Simulation summary

1. zirconium boride (ZrB2) (#191), migration of the Cr interstitial: r²SCAN local magnetic moment on Cr in the most stable configuration 2.23 μB, relaxation volume Ω_rel of the lowest-energy state 25.4 Å³, shortest Cr–B interatomic distance in the most stable configuration 1.99 Å